Simulation summary

| formula | symmetry | case | functional | remark | result | lab value |
|---|---|---|---|---|---|---|
| Ge13C3 | Cm | - | MACE-MPA-0 (machine-learned potential) | - | shear modulus (Hill average) 33.15 GPa; Young's modulus (Hill average) 88.48 GPa | - |
| CaCdZnS3 | P3m1 | +1% biaxial strain in the (0001) plane | GGA-PBE | without LO-TO splitting | highest zone-center phonon frequency 324 cm⁻¹ | - |
| Ru5Si3 | Pbam | +1.6% biaxial strain in the (001) plane | PET-OMat-S (machine-learned potential) | - | volume 13 Å³ per atom | - |
| rhombohedral Co3 Th1 | R-3m, no. 166 | biaxially strained by +0.5% in the (0001) plane | GGA-PBEsol | - | strain normal to the (0001) plane -0.444 % | - |
| tetragonal calcium tungstate | I41/amd, no. 141 | - | GGA-PBE | - | elastic constant C33 131.4 GPa; elastic constant C44 18.45 GPa; Poisson's ratio (Hill average) 0.343; longitudinal speed of sound in a polycrystal 4.486 km/s; transverse speed of sound in a polycrystal 2.193 km/s; elastic Debye temperature 294.0 K | CaWO4 (tetragonal, I41/a): Poisson's ratio 0.31 (293 K, Hill average of measured adiabatic single-crystal elastic constants), longitudinal speed of sound 4.553 km/s (295 K, Hill average of single-crystal elastic constants), transverse speed of sound 2.466 km/s (293 K, Hill average of measured adiabatic single-crystal elastic constants), Debye temperature 348.1 K (295 K, from elastic constants, Hill average of measured adiabatic single-crystal elastic constants) |
| monoclinic Fe1 Hg13 | C2/m, no. 12 | - | r²SCAN | - | density of states within about 0.4 eV of the Fermi level 0.304 states/eV per atom; spin polarisation near the Fermi level -20.13 %; largest spin moment on one atom 3.003 μB | - |
| Si7C | P3m1 | -0.8% uniaxial strain along [11-20] | GGA-PBE | - | computed band gap 0.0 eV | - |
| InGaAlP3 | P3m1 | - | PET-MAD-S 1.6 (machine-learned potential) | - | shear modulus (Hill average) 40.97 GPa; Young's modulus (Hill average) 103.6 GPa; elastic constant C11 133.5 GPa; elastic constant C12 46.01 GPa; elastic constant C13 37.00 GPa; elastic constant C33 153.4 GPa | - |